Calculated properties

r2SCAN+rVV10 gives the reaction N-H* + benzaldehyde → N-(benzaldehyde·H)* on a-Si3N4 slab terminated by NH2 (4.3 nm⁻²) and NH (4.3 nm⁻²) (cell footprint 1.16 nm²) (remark: this method missed its lab check on barriers; its edge-sharing tetrahedra may be unusually reactive; one patch of a glass that a learned potential made; the slab has a lower form) a surface reaction barrier starting from the adsorbed state of 1.04 eV and a ΔE‡ relative to the separated reactants of 0.20 eV.

optB88-vdW//r2SCAN+rVV10 predicts that the reaction O-H* + Ru(PhEt)(Et-chd) → O-Ru(Et-chd)(PhEt·H)* (Ru(PhEt)(Et-chd) = (1-ethyl-1,4-cyclohexadiene)(ethylbenzene)ruthenium) on non-crystalline Ta2O5 with 4.7 surface OH groups per square nanometer (cell footprint 1.27 nm²) (remark: not checked against measurements; one patch of a glass that a learned potential made; the path runs on past a lower product; the slab has a lower form) has a ΔE, separated reactants → adsorbed products of -1.17 eV.

rev-vdW-DF2 gives AlBrI3(ads) → AlBrI2(ads) + I(ads) on Al-terminated γ-TiAl(110) (remark: this method puts whole depositions too far uphill) a ΔE_rxn (species adsorbed separately) of -0.59 eV.

r2SCAN-D4//ωB97X-D3(BJ) gives the gas-phase dissociative electron attachment e⁻ + Ru(PhEt)(cod) → Ru(cod)⁻ + PhEt (PhEt: ethylbenzene, cod: 1,5-cyclooctadiene) (remark: not checked against measurements) a thermochemical reaction threshold ΔE(0 K) of 2.36 eV.

r2SCAN+rVV10 gives isolated Ir atom on a suspended pristine 1T-SnS2 monolayer (transition state for permeation through the layer) a distortion energy of the sheet of 4.94 eV.

r2SCAN+rVV10 predicts that a free-standing (101) film of 6 cation layers cut from rutile (P42/mnm) TiO2 (2×1 cell, with 5 H2O taken up on each face per 50 Å² cell) (remark: not checked against measurements; some molecules are loosely bound and turn easily; sensitive to the arrangement of H) has a distance between cation planes 1 and 2, counting from the side with the higher vacuum potential of 2.468 Å, a distance between cation planes 2 and 3, counting from the side with the higher vacuum potential of 2.497 Å, a distance between cation planes 3 and 4, counting from the side with the higher vacuum potential of 2.464 Å, a distance between cation planes 4 and 5, counting from the side with the higher vacuum potential of 2.516 Å and a distance between cation planes 5 and 6, counting from the side with the higher vacuum potential of 2.433 Å.

r2SCAN+rVV10 predicts that AlEt3 adsorbed on Ru(0001), with a quarter layer of O in hcp hollows (2×2) (coverage 0.99 per nm², intact) (remark: not checked against measurements; counts from the monomer, though the vapour can be largely dimers) has an energy of adsorption, negative when adsorption is favorable of -2.59 eV.

HSE06 ΔSCF on r2SCAN geometries predicts that an O atom (neighbours Ga at 1.89 Å (which has 4 O), Ga at 2.08 Å (5 O), Zn at 2.09 Å (4 O), Zn at 2.12 Å (5 O)) in amorphous In-Ga-Zn oxide (In:Ga:Zn = 1:3:2) (defect-free, quenched sample 3) (remark: not checked against measurements; a learned potential made the glass) has a XPS chemical shift ΔE_b of the O 1s level relative to its mean in the defect-free film of 0.15 eV.

r2SCAN with a full core hole predicts that an O atom (neighbours Ga at 1.85 Å (which has 4 O), Zn at 1.90 Å (4 O), Ga at 1.90 Å (4 O)) in a-InGaZnO (In:Ga:Zn = 1:3:6) (quenched sample no. 4, free of defects, convolved with a 1 eV broadening function, energies calibrated on the observed peak of ZnO) (remark: not checked against measurements; a learned potential made the glass) has an oxygen K-edge photoabsorption cross section at peak 1 of 2 of 1.00 Mb and an O K-edge XAS intensity at the top of peak 2 of 2 (as a cross section) of 1.11 Mb.

a collision-limit estimate on ωB97M-V//PBE0-D3(BJ) gives the gas-phase reaction Ru(C6H6)(dmbd) → Ru(dmbd) + C6H6 (dmbd: 2,3-dimethylbutadiene) (remark: not checked against measurements; unsure, as CCSD(T) disagrees) an upper-bound log10 k(p→∞) at 200 °C, with k in s⁻¹ of -13.4, an upper-bound log10 k(p→∞) at 300 °C, with k in s⁻¹ of -7.8 and an upper-bound log10 k(p→∞) at 400 °C, with k in s⁻¹ of -3.8.

TASK on r2SCAN geometries gives SiC (polytype 3C, space group F-43m, dopant P, C-site dopant occupancy 3.12%, concentration 1.5×10²¹ cm⁻³) (periodically repeated neutral dopants, lattice constants fixed at the undoped r2SCAN values, no SOC) (remark: not checked against measurements) a Fermi level position above the CBM of 0.648 eV.

LAK on r2SCAN geometries gives a Ga atom (bonded to 5 O; 3.82 Å from the defect) at interstitial H (charge -1; as H on metal; nearest metals Ga at 1.7 Å, Zn at 1.8 Å, Ga at 2.9 Å, Zn at 2.9 Å and Ga at 3.2 Å) in amorphous InGaZnO4 (remark: such values missed their lab check; a learned potential made the glass; usually not the lowest form at this charge) a gallium-71 quadrupolar coupling C_Q of 26.8 MHz.

B2GP-PLYP-D3(BJ)//ωB97X-D3(BJ) gives the gas-phase dissociative ionization e⁻ + Ru(dmbd)(CO)3 → Ru(CO)3⁺ + dmbd + 2 e⁻ (dmbd: 2,3-dimethylbutadiene) (remark: not checked against measurements) a thermochemical reaction threshold ΔE(0 K) of 10.86 eV.

B2GP-PLYP-D3(BJ)//ωB97X-D3(BJ) gives the gas-phase dissociative electron attachment e⁻ + PMe2Ph → PMePh + CH3⁻ (remark: not checked against measurements) a thermochemical reaction threshold ΔE(0 K) of 2.99 eV.

DFT-PBEsol predicts that the band of the O-H stretch of weakly hydrogen-bonded OH bonded to two Al (3 modes per cell) at the reacting site before the step O-H* + O-HfCl3* → (O)2HfCl2* + HCl (earlier: HfCl4 binds at O-H and loses Cl as HCl) on hydroxylated α-Al2O3(0001) surface with 15.3 bridging OH groups per nm² (cell covering 1.4 square nanometres) has a d_avg of the bonds involved in the stretching mode of 0.979 Å.

DFT-r2SCAN gives an O atom (neighbours Zn at 1.88 Å (which has 3 O), Zn at 1.93 Å (5 O), Zn at 1.94 Å (4 O); 3.32 Å from the defect) at an O vacancy (charge 0; the missing O was bonded to 2 In and 2 Zn; nearest metals Zn at 1.7 Å, In at 2.0 Å, In at 2.1 Å, Zn at 2.4 Å and In at 3.2 Å) in amorphous In-Ga-Zn oxide (In:Ga:Zn = 1:1:2) (remark: such values missed their lab check; a learned potential made the glass) a ¹⁷O quadrupole coupling constant (C_Q) of 3.87 MHz and a η_Q of 0.38.

r2SCAN+rVV10 predicts that polar orthorhombic (Pca21) ZrO2 with La on 6.25% of the cation sites, Ce on 3.12% of the cation sites and compensating vacancies on 1.56% of the O sites (stress-free, one quasi-random Zr29La2CeO63 cell, uniform polarization reversal through the tetragonal structure) has a V/N_cation at the transition state of 34.92 Å3 and a computed energy band gap (at the transition state) of 2.48 eV.

one-shot HSE06 on r2SCAN+rVV10 orbitals and geometries predicts that an isolated slab with 5 metal-atom layers built from bulk P21/c Hf0.5Zr0.5O2 in the (-111) orientation (Hf and Zr alternating plane by plane, 4 surface O swapped one-for-one for NH on each side of a cell of area 44 Å²) (remark: not checked against measurements; sensitive to the arrangement of H) has an ionization energy shift with respect to the bare film (referenced to the bulk band edge, average of both faces) of -2.01 eV.

RPBE//r2SCAN+rVV10 predicts that the etch step (*Ge)2GeF2 + HF(g) + H2O(g) → (*Ge)GeF3 + *GeH + H2O(g) (HF breaking the Ge-Ge back bond, with H2O as the proton's relay; once the site has reacted with 1 HF) on Si0.5Ge0.5(100)-(2×1) surface, each dimer atom capped by one H (simulation cell with a 1.22 nm² cross-section parallel to the surface) (remark: r2SCAN+rVV10 missed its lab check on barriers; one random arrangement of the alloy) has an E(TS) − E(adsorbed state) of 1.64 eV, a saddle-point energy relative to the separated reactants of 1.48 eV and an E_TS − E_products(ads) of 1.18 eV.

r2SCAN-D4//ωB97X-D3(BJ) gives gaseous Zr(MeCp)2Me(OMe) (name: methoxo(methyl)bis(methylcyclopentadienyl)zirconium) (remark: not checked against measurements) a VIE of 7.36 eV and an adiabatic ionization potential of 7.19 eV.

ωB97X-D3(BJ) gives gaseous Pt(OAc)2⁻ (doublet, anion of: bis(acetato)platinum) a zero-point energy correction of 2.768 eV.

DD-RSH-CAM predicts that Be on W's site in 2H-WS2 [P63/mmc] has a closest beryllium–sulfur distance, charge state 0 of 2.02 Å, a distance of the Be atom from the lattice site, charge 0 of 0.82 Å, a closest beryllium–sulfur distance, charge state -1 of 2.02 Å and a distance of the Be atom from the lattice site, charge -1 of 0.79 Å.

PBE0-D3(BJ)/SMD//B3LYP-D4 predicts that the aqueous cleavage of the Ga-O bond of Ga(OH)2(H2O)-OIn(OH)2(H2O) (a cluster model of an oxide of In, Ga, Zn or Sn, such as IGZO or ITO) by H2O2 (keeping its O-O bond) (pathway with the entering group first bound to the metal, at 1 M etchant with 3 more explicit waters) (remark: this method missed its lab check; includes the metal's uptake of water; the metal may hold too few waters; forms with a further bridge, which can be much lower, were left out) has a ΔG_RC relative to isolated reactants (T = 25 °C) of -35.1 kJ/mol, a ΔG‡(TS1) vs. separated reactants (Ga–O formation + H transfer, 25 °C) of -8.3 kJ/mol, a ΔG(separated reactants → intermediate) at 25 °C, with the bond still intact and a new ligand other than water on the metal of -27.8 kJ/mol, a G_rel(TS2) at 25 °C (Ga–O bond rupture, isolated reactants = 0) of 9.7 kJ/mol and a ΔG(separated reactants → product complex) at 25 °C of -19.8 kJ/mol.

DFT-r2SCAN gives amorphous Zr61Ni39 with an Ni vacancy (avg. over sites) (remark: not checked against measurements; a learned potential made the glass; only 2 sites gave a value; sites were chosen for an easy hop of the host's atom) a formation energy referenced to bulk Ni of 1.47 eV.